DFT results

According to DD-r2SCAN, a Te vacancy in ZnTe (F-43m) (spin magnetic moments of 1 and 0 μB in charge states +1 and 0, respectively) (remark: one charge is never the lowest (negative U); one vibration describes it poorly; such values missed their lab check) has an effective phonon energy at charge +1, +1/0 configuration coordinate of 8 meV, a S_HR in charge state 0, from the geometry of charge state +1 of 68, an effective phonon energy at charge 0, +1/0 configuration coordinate of 20 meV and an emission bandwidth at 0 K for electron capture by a center of charge +1 of 0.12 eV.